VTaCSi (space group R3m, rhombohedral), (0001) in-plane biaxial strain of +2.4%; PBE; electronic density of states near the Fermi level (within about 0.2 eV) 0.841 states/eV per atom; avg. Fermi velocity vF 3.566 10⁵ m/s; strain energy Es 9.657 meV per atom; mean in-plane normal stress in the tension-positive convention 5.162 GPa
CdZn₂S₂Se (space group P3m1, trigonal), (0001) in-plane biaxial strain of +2.4%; PBEsol; directionally averaged hole effective mass (harmonic mean) 0.290 m0; strain energy Es 8.290 meV per atom; mean in-plane normal stress in the tension-positive convention 2.604 GPa
S₂MoO₉ (space group P3̄m1, trigonal); MACE-MPA-0 (machine-learned potential); B0 149 GPa
Rb₂KFe₂F₇ (space group I4/mmm, tetragonal); r2SCAN; max. atomic spin moment ms 3.670 μB
MoFeCuMg (space group P4mm, tetragonal); PBEsol; electronic density of states near the Fermi level (within about 0.2 eV) 0.701 states/eV per atom; avg. Fermi velocity vF 3.176 10⁵ m/s; spin polarization P close to the Fermi level -32.51 %; max. atomic spin moment ms 2.418 μB
Na₂TlBC₂ (space group P6̄m2, hexagonal); r2SCAN; electronic density of states near the Fermi level (within about 0.2 eV) 0.239 states/eV per atom
Pb₄Mg₄S₇Se (space group Cm, monoclinic); PBEsol; average Mg-site bond length (4 nearest neighbors) 2.475 Å
W₂Mo₂Se₃Te₅ (space group P3m1, trigonal), -1% [0001] uniaxial strain; optB88-vdW (remark: doubtful); directionally averaged hole effective mass (harmonic mean) 0.735 m0
TiNbNO3 (space group P21); MACE-MPA-0 (machine-learned potential); V/N 10.7 Å³ per atom
Pb8SeTe7 (space group C2/m), -1.6% uniaxial strain along [010]; LDA; effective mass of electrons 0.11 m0
PbHg₂I₆ (space group R3m, rhombohedral); MACE-MPA-0+D3(BJ) (machine-learned potential); V/N 37.2 Å³ per atom
Mg₄SnGeSi₂N₈ (space group P1, triclinic), +2% [001] uniaxial strain; HSE06+D3(BJ); theoretical minimum direct band gap 4.123 eV
Zr2PtNiSi4 (space group Pm); r2SCAN; electronic density of states near the Fermi level (within about 0.2 eV) 0.265 states/eV per atom
CdMg₄S₅ (space group R3m, rhombohedral); LDA; theoretical minimum direct band gap 2.126 eV
WMoN₂ (space group P3̄m1, trigonal), at the lattice parameters of TaMoN₂; PBE; electronic density of states near the Fermi level (within about 0.2 eV) 0.468 states/eV per atom
CSi2 (space group C2/m), -2.4% biaxial strain in the (100) plane; GFN1-xTB (tight binding); Fermi-level density of states 0.136 states/eV per atom; strain energy Es 14.78 meV per atom; mean in-plane normal stress in the tension-positive convention -6.868 GPa